First-principles data

formula & space group & functional & result \\
\hline
MnSnO(PO₄) & P1̄, No. 2 & r2SCAN+U & TMF 19 K; ΘCW -18 K; energy width of the spin-wave spectrum 2.5 meV; largest spin-wave velocity 1.2 km/s \\
MgNi₂RuC & P4/mmm, No. 123 & r2SCAN & C-site Vzz -0.83 ×10²¹ V/m²; ηQ(C) 0.00 \\
Sc₂PtAu & Pmc2₁, No. 26 & r2SCAN & ωp 3.39 eV; square root of the mean-square Fermi velocity 3.68 ×10⁵ m/s; interconnect figure of merit ρλ 16.5 ×10⁻¹⁶ Ω m²; minimum plasma frequency 2.80 eV; maximum plasma energy ħω_p 3.97 eV; resistivity scaling figure of merit ρλ for the best axis 12.2 ×10⁻¹⁶ Ω m² \\
Rb₂Bi₂O₅ & P1, No. 1 & r2SCAN & r²SCAN energy gap without spin-orbit interaction 2.34 eV \\